Calculated properties

With a collision-limit estimate on CCSD(T)//PBE0-D3(BJ), we obtain for the gas-phase reaction TiCl3(OSiH3) → TiCl2(OSiH3) + Cl (remark: not checked against measurements) a log10 of an upper bound on the high-pressure rate constant in s⁻¹ (200 °C) of -24.4, a log10 of an upper bound on the high-pressure rate constant in s⁻¹ (300 °C) of -17.0 and a log10 of an upper bound on the high-pressure rate constant in s⁻¹ (400 °C) of -11.8.
Calculations on Ge–O bond cleavage in Ge(OH)3-OGe(OH)3 (a cluster model of GeO2) by H2SO4 in aqueous solution (associative mechanism, not the lowest pathway located, 3 additional explicit waters, preformed etchant complex at 1 mol/L) with ωB97M-V/SMD//B3LYP-D4 (remark: this method missed its lab check) yield a Gibbs energy barrier at 25 °C (largest rise from the reactants or any minimum reached first) of 37.9 kJ/mol.